Simulation summary

DLPNO-CCSD(T)/CBS//B3LYP-D4 plus ωB97M-V/SMD solvation predicts that the rupture of the B–O bond of B(OH)2-OSi(OH)3 (a molecular model of borosilicate glass) by the OH⁻ anion in water (cluster-continuum, 1 added explicit waters, etchant at 1 M, addition–elimination via an adduct) (remark: this method missed its lab check; with so few waters the barrier may be far off) has a Gibbs free energy barrier at 25 °C (largest rise from the reactants or any preceding minimum) of 50.7 kJ mol⁻¹ and a log10(k_Eyring/s⁻¹) per bond at 25 °C with 1 mol/L etchant of 3.9.